Computed values

## hydrogenated amorphous carbon (a-C:H, 36 at.% H, C96H54 cell), reaction C=C + HBr → C(Br)-CH of one molecule with one C=C bond, at one 1.34 Å bond picked as typical, with the attacked C bonded to 1 H and 2 C, and the double bond's other C to 3 C at angles of 113° and 127° to the bond, with the molecule beside it, before it reacts
r2SCAN+rVV10 results
remark: the glass is a bond-switching model
net Bader charge of the carbon atom under attack: 0.05 e
Bader partial charge on the other double-bond C: -0.19 e
Bader charge of the bromine from the molecule: -0.16 e
transferred-H Bader charge: 0.15 e